First-principles data

Si3N4(0001) (β phase, NH2: 6.0 nm⁻², NH: 6.0 nm⁻²), surface N atom (bonded to Si, and to W of the adsorbate; accepting an H bond from N; level with the adsorbate-free surface's top heavy atom) beside the adsorbed product of the step N-WCl4* + N2H4 → N-WCl3(NHNH2)* + HCl (earlier: WCl5 binds at N-H and loses Cl as HCl), adsorption density 0.67 nm⁻²; PBEsol ΔSCF on r2SCAN+rVV10 geometries (remark: its lab check passed, but had no case like this; the product may have lower forms); N 1s BE (vs. E_vac of the adsorbate-free surface, one-point calibration to experiment): 400.65 eV; N 1s relative binding energy (substrate line set to zero): 0.10 eV